barium zinc tin sulfide (BaZnSnS4) [Fdd2]; r²SCAN+rVV10; energy spacing of the two uppermost valence bands 0.00 eV
C8HCsN4O2 [P-1]; r²SCAN+rVV10; energy spacing of the two uppermost valence bands 0.01 eV
C8H5NO8U [C2/c]; r²SCAN+rVV10; energy spacing of the two uppermost valence bands 0.21 eV
C14H15NO2S [P-1]; r²SCAN+rVV10; energy spacing of the two uppermost valence bands 0.00 eV
LaVN3 [P1]; DFT (r2SCAN); energy spacing of the two uppermost valence bands 0.62 eV
thallium cerium sulfide (Tl2CeS3) [C2/m]; r²SCAN+rVV10; energy spacing of the two uppermost valence bands 0.53 eV
Ag2As2Si [I-42d]; DFT (r2SCAN); energy spacing of the two uppermost valence bands 0.94 eV
sodium palladium scandium oxide (Na3PdSc3O8) [R-3m]; DFT (r2SCAN); energy spacing of the two uppermost valence bands 0.10 eV
C15H12S4 [P21212]; r²SCAN+rVV10; energy spacing of the two uppermost valence bands 0.00 eV
BrCl4RbSn2 [I4/mcm]; r²SCAN+rVV10; energy spacing of the two uppermost valence bands 0.00 eV
ordered MoTe0.5Se1.5 [P3m1]; r²SCAN+rVV10; energy spacing of the two uppermost valence bands 0.39 eV
Cl6Hg3Se2Zr [P-3m1]; r²SCAN+rVV10; energy spacing of the two uppermost valence bands 0.00 eV
AsBaRbS4 [P21/m]; r²SCAN+rVV10; energy spacing of the two uppermost valence bands 0.14 eV
lithium silver neptunium oxide (Li2AgNpO6) [C2/m]; DFT (r2SCAN) (remark: Its Ag is formally divalent, but has no moment here. Opposed spins weren't tried, and may lie lower and have a far wider gap, so this state and its values may be false); energy spacing of the two uppermost valence bands 0.23 eV
LiBaAgS2 [Cmme]; DFT (r2SCAN); energy spacing of the two uppermost valence bands 0.71 eV
Br2Na4O [I4/mmm]; DFT (r2SCAN); energy spacing of the two uppermost valence bands 0.00 eV
BaBrHO [Pnma]; DFT (r2SCAN); energy spacing of the two uppermost valence bands 0.03 eV
dysprosium molybdenum boride (DyMoB4) [Pbam]; DFT (r2SCAN); energy spacing of the two uppermost valence bands 0.00 eV
Cd2Na2SSe2 [C2/m]; r²SCAN+rVV10; energy spacing of the two uppermost valence bands 0.00 eV
Br2H2I2Zr [C2/m]; r²SCAN+rVV10; energy spacing of the two uppermost valence bands 0.05 eV
silver bismuth indium selenide (AgBi2InSe5) [Cmc21]; r²SCAN+rVV10; energy spacing of the two uppermost valence bands 0.00 eV
barium strontium tin selenide (BaSrSnSe4) [Ama2]; r²SCAN+rVV10; energy spacing of the two uppermost valence bands 0.00 eV
B6P [R-3m]; DFT (r2SCAN); energy spacing of the two uppermost valence bands 0.00 eV
CsKPo2 [P-6m2]; r²SCAN+rVV10; energy spacing of the two uppermost valence bands 0.00 eV
C14H10ClN3S2 [P21]; r²SCAN+rVV10; energy spacing of the two uppermost valence bands 0.00 eV
double perovskite Ca2LuNbO6; DFT (r2SCAN); energy spacing of the two uppermost valence bands 0.00 eV
AsCl5 [Pmmn]; r²SCAN+rVV10; energy spacing of the two uppermost valence bands 0.00 eV
calcium lanthanum aluminum oxide (CaLaAlO4) [I4mm]; DFT (r2SCAN); energy spacing of the two uppermost valence bands 0.38 eV
barium strontium calcium telluride (Ba2Sr3CaTe6) [C2/m]; r²SCAN+rVV10; energy spacing of the two uppermost valence bands 0.00 eV
gold indium selenide (AuInSe2) [P42/m]; r²SCAN+rVV10; energy spacing of the two uppermost valence bands 0.29 eV
BaH2S2 [Pnma]; DFT (r2SCAN); energy spacing of the two uppermost valence bands 0.00 eV
BaCuLuSeTe2 [Cmcm]; r²SCAN+rVV10; energy spacing of the two uppermost valence bands 0.05 eV